A neutral Bi-on-Mn antisite in a sheet of MnBi2Te4 (28-atom cell) was studied in DFT (PBEsol) (remark: doubtful: the moment doesn't fit the electron count, so bands are partly filled on this k-mesh), where its calculated widest gap near the Fermi level equals 0.429 eV and its calculated gap between filled and empty levels equals 0.000 eV.

Within LAK, a 2D form of CdCl2 (R-3m) (4 layers) is found to have an ionization potential of 8.5 eV.

The (101) surface plane of SrNi2Ge2 (I4/mmm) (11.5 Å film) was studied in r2SCAN meta-GGA, where its density of states within about 0.2 eV of the Fermi level equals 0.623 states/eV per atom.

Within r2SCAN meta-GGA, the (110) surface plane of Ta2NbIr (Fm-3m) (4.5 Å film) is found to have a work function of 4.4 eV.

Within DFT (PBE), O substituting for N (next to 6 Zr) in Zr2NbN3 (P-3m1) (1 in 12) (remark: doubtful: it includes the strain energy of another functional's geometry) is found to have a substitution energy of -1.4 eV.

A 2D form of SiSSe (P3m1) (5 layers) was studied in PBE+D3(BJ), where its cleavage energy equals 0.4 J/m².

Within DFT (PBEsol), In2GaSb3 (P3m1) is found to have a lattice constant a of 4.515 Å, a lattice constant c of 11.08 Å, a density of 5.642 g/cm³, a mean distance to the nearest neighbour of 2.734 Å and a shortest distance between two atoms of 2.651 Å.

Within DFT-LDA, a neutral germanium-site vacancy (V_Ge) in kesterite-type Cu2ZnGeSe4 (32-atom cell) is found to have a mean outward shift of the defect site's first shell of neighbours of -0.177 Å and a largest shift of a host atom of 0.190 Å.

Within DFT (PBEsol), the (110) surface plane of SrHg (Pm-3m) (14.2 Å film) (remark: doubtful: it includes the strain energy of another functional's geometry) is found to have a surface energy of 0.6 J/m².

ordered Li2Se0.75S0.25 (Pm-3m) was studied in DFT (PBEsol), where its longitudinal speed of sound in a polycrystal equals 5.296 km/s, its transverse speed of sound in a polycrystal equals 3.267 km/s and its elastic Debye temperature equals 418.2 K.

Within DFT (PBE), a lead substitutional on lithium (Pb_Li) in LiH (R-3m) (under -2.4% of biaxial strain in the (111) plane, 1 in 16) (remark: doubtful: it includes the strain energy of another functional's geometry) is found to have a substitution energy of 5.1 eV.

Within vdW-DF2, Lu4IrCuZn2 (R-3m) (remark: doubtful) is found to have a density of states within about 0.2 eV of the Fermi level of 0.452 states/eV per atom.